Compound & Space group & Case & Functional & Remark & Substitution energy [eV] \\
\hline
Bi$_{2}$Si$_{3}$O$_{9}$ & P6$_{3}$/m & Se incorporated on the O sublattice (Se$_\text{O}$) (next to 2 Si), on 1 of 18 sublattice sites & revTPSS & doubtful: it includes the strain energy of another functional's geometry & 4.66 \\
WFeCo2 & P4/mmm & Mn substituting for Fe, 1 in 8 & PBEsol & doubtful: the cells may be in different spin or electronic states, so their differences needn't come from the stated change & 0.10 \\
delafossite AgInO2 & R-3m & Zr substituting for In, 1 in 7 & r2SCAN & - & -4.31 \\
Cd$_{2}$In$_{3}$AlO$_{8}$ & R$\bar{3}$m & Sn incorporated on the In sublattice (Sn$_\text{In}$), on 1 of 6 sublattice sites & HSE06 & doubtful: it includes the strain energy of another functional's geometry & 0.69 \\
MgZr2In & P4/mmm & Sn substituting for In, 1 in 8 & MACE-MPA-0 (machine-learned potential) & - & -0.42 \\
TaW4Mo & P21/m & Zr substituting for Ta, 1 in 4 & MACE-MPA-0 (machine-learned potential) & - & 0.60 \\
stannic sulfide & I4$_{1}$/amd & Ca incorporated on the Sn sublattice (Ca$_\text{Sn}$), on 1 of 8 sublattice sites & AM05 & doubtful: it includes the strain energy of another functional's geometry & -0.46 \\
chalcopyrite zinc tin diphosphide & - & Pd incorporated on the Sn sublattice (Pd$_\text{Sn}$), on 1 of 8 sublattice sites & PBEsol & doubtful & 1.10 \\
AgZnGa & I4mm & In substituting for Zn, 1 in 9 & HSE06 & doubtful & 0.39 \\
Mg$_{6}$Pd$_{2}$Cu & P$\bar{3}$m1 & Fe incorporated on the Cu sublattice (Fe$_\text{Cu}$), on 1 of 4 sublattice sites & r2SCAN & - & 1.25 \\
zirconium(IV) silicate & I4$_{1}$/amd & Pd incorporated on the Si sublattice (Pd$_\text{Si}$), on 1 of 6 sublattice sites & HSE06 & doubtful: it includes the strain energy of another functional's geometry & 11.46 \\
TiSi$_{2}$C$_{3}$ & Imm2 & Ga incorporated on the Si sublattice (Ga$_\text{Si}$), on 1 of 10 sublattice sites & PET-OMat-S (machine-learned potential) & - & 2.06 \\
NiGaF$_{6}$ & R$\bar{3}$ & Cd incorporated on the Ga sublattice (Cd$_\text{Ga}$), on 1 of 4 sublattice sites & PBEsol & doubtful & 2.90 \\
La$_{2}$RuNi$_{3}$ & R$\bar{3}$m & Zr incorporated on the La sublattice (Zr$_\text{La}$), on 1 of 8 sublattice sites & PBEsol & - & -0.10 \\
ScZrRh2 & P4/mmm & Hf substituting for Sc, 1 in 8 & r²SCAN+SOC & doubtful: it includes the strain energy of another functional's geometry & 0.39 \\
Mg3YNi8 & R3m & Ca substituting for Mg (next to 4 Mg and 12 Ni), 1 in 12 & PBEsol & - & 0.02 \\
KBr3 & R-3m & Se substituting for Br (2-fold site), 1 in 24 & PBEsol & - & 1.48 \\
Mg$_{3}$Zn$_{3}$S$_{4}$Te$_{2}$ & P3m1 & Se incorporated on the S sublattice (Se$_\text{S}$) (site 2 of 4), on 1 of 12 sublattice sites & SOGGA & doubtful & 0.13 \\
Ca$_{5}$Ir$_{3}$O$_{12}$ & P$\bar{6}$2m & Sn incorporated on the Ir sublattice (Sn$_\text{Ir}$), on 1 of 6 sublattice sites & r²SCAN+SOC & doubtful: it includes the strain energy of another functional's geometry & -2.42 \\
Y3Sc5N8 & Cm & S substituting for N (site 4 of 8), 1 in 16 & vdW-DF3-opt1 & doubtful: it includes the strain energy of another functional's geometry & 0.61 \\
famatinite-type Cu$_{3}$SbSe$_{4}$ & - & Pd incorporated on the Sb sublattice (Pd$_\text{Sb}$), on 1 of 4 sublattice sites & PET-OMAD-S (machine-learned potential) & - & 0.57 \\
Sc$_{8}$C$_{3}$O & R$\bar{3}$m & Ta incorporated on the Sc sublattice (Ta$_\text{Sc}$) (next to 3 C), on 1 of 16 sublattice sites & TM & doubtful: it includes the strain energy of another functional's geometry & -0.03 \\
Ti2CrIr & P4/mmm & Pt substituting for Ir, 1 in 8 & vdW-DF2 & doubtful: it includes the strain energy of another functional's geometry & -0.18 \\
A15 elemental chromium & - & substitutional Sb impurity (Sb$_\text{Cr}$) (14-fold site), on 1 of 32 sublattice sites & PBEsol & - & 1.30 \\
zirconium pyrovanadate & Pa$\bar{3}$ & H incorporated on the O sublattice (H$_\text{O}$) (next to 1 V), on 1 of 28 sublattice sites & HSE06 & - & 3.67 \\
Ga5AlAs5Sb & Pm & Zn substituting for Al, 1 in 4 & MACE-MPA-0 (machine-learned potential) & - & 0.38 \\
stannite Cu$_{2}$HgSiTe$_{4}$ & - & W incorporated on the Hg sublattice (W$_\text{Hg}$), on 1 of 4 sublattice sites & r2SCAN & - & 3.38 \\
In$_{6}$N$_{2}$P$_{3}$As & Cm & Te incorporated on the As sublattice (Te$_\text{As}$), on 1 of 4 sublattice sites & HSE06 & doubtful: it includes the strain energy of another functional's geometry & -0.04 \\
Ti$_{4}$Cu$_{2}$O & Fd$\bar{3}$m & H incorporated on the O sublattice (H$_\text{O}$), on 1 of 4 sublattice sites & MACE-MPA-0 (machine-learned potential) & - & 5.11 \\
D88 Zr$_{5}$Si$_{3}$ & - & Fe incorporated on the Zr sublattice (Fe$_\text{Zr}$) (8-fold site), on 1 of 20 sublattice sites & PBEsol & - & 1.47 \\
SrCu$_{2}$O$_{2}$ & I4$_{1}$/amd & Pt incorporated on the Cu sublattice (Pt$_\text{Cu}$), on 1 of 12 sublattice sites & GAM & doubtful: it includes the strain energy of another functional's geometry & 1.05 \\
disodium hexatitanate & C2/m & Pb incorporated on the Na sublattice (Pb$_\text{Na}$), on 1 of 4 sublattice sites & r²SCAN+rVV10 & - & 2.40 \\